Computed values

PBE0 predicts that a neutral missing O atom (VO) in antiperovskite Na3OCl (supercell of 40 atoms) has a calculated largest energy gap near the Fermi level of 2.859 eV and a calculated energy gap between occupied and unoccupied states of 2.859 eV.
PBEsol gives CaF2-type NiSi2 (remark: doubtful: it includes the strain energy of another functional's geometry) an E_form of -0.4 eV atom⁻¹. When it is measured, the formation enthalpy is -0.325 eV/atom (298 K).
vdW-DF-cx gives WMoIrCo2Cu3 [Pm] (remark: doubtful: it includes the strain energy of another functional's geometry) a ΔE_mix vs. Amm2 WMoIrCo5 and Amm2 WMoIrCu5 of 42.22 meV/atom.
TPSS gives a (11-20)-oriented Pb2SeTe surface [R-3m] (9.0 Å thick film) (remark: doubtful: it includes the strain energy of another functional's geometry) a surface formation energy of 0.3 J/m².